First-principles data

yttrium and tantalum co-doped tetragonal-phase Hf<sub>0.5</sub>Zr<sub>0.5</sub>O<sub>2</sub> (P42/nmc), at 6.25% and 6.25% of cation sites, respectively, epitaxially strained to the (001) plane of the polar phase at 0% biaxial strain, in its own lowest-energy orientation, single Hf<sub>14</sub>Zr<sub>14</sub>Y<sub>2</sub>Ta<sub>2</sub>O<sub>64</sub> SQS by r2SCAN+rVV10 => average bond distance of Ta to its bonded neighbors 1.957 Å, average bond distance of O to its bonded neighbors 2.130 Å